DFT-r2SCAN gives interstitial H near the interface of amorphous Y2O3 on amorphous SiO2 (1.3 Å into the amorphous SiO2 from interface 1, bonded to 1 O at charge +1, bonded to 1 Si at charge -1) (remark: one site in one model; shallow levels aren't counted; includes a wider rearrangement of the stack) a stable defect charge at EF − EV = 0, with EV that of a-Y2O3 of 1 e and a most stable charge state when EF lies at the CBM of a-Y2O3 of -1 e.